Q: What does DD-PBE0 on HSE06 geometries give for a defect pair of Li in an interstitial position and In replacing Hf (Li(i)–In(Hf)) in monoclinic HfO2 in P21/c (charge -1, spin 1/2, about C1 symmetry, nucleus: Hf with 7 O at 2.04 to 2.24 Å, 3.31 Å from the atom with the most spin) (remark: hardly checked against measurements for such a metal; this charge is never the stable one; the orbital term is left out, and may be large; the isotropic part lacks core polarization)?
A: The ¹⁷⁷Hf isotropic hyperfine parameter a_iso is 14.2 MHz and the axial part (A∥ − A_iso)/2 of the ¹⁷⁷Hf hyperfine tensor is -0.88 MHz.